Simulation summary

We ran r2SCAN on HSE06 geometries on an As-for-N substitution adjacent to a Fe-for-Ga substitution (As_N–Fe_Ga) in wurtzite gallium nitride (charge +2, spin 5/2, about Cs symmetry, nucleus: Ga with 4 N at 1.93 to 1.96 Å, 3.29 Å from the atom with the most spin, mean of 2 alike) (remark: a state with opposed spins is lower; not HSE06's ground state; not a gapped ground state in this method) and found that its ⁶⁹Ga quadrupole coupling constant is -7.91 MHz and its Voronoi atomic spin population ρ is 0.011 electrons.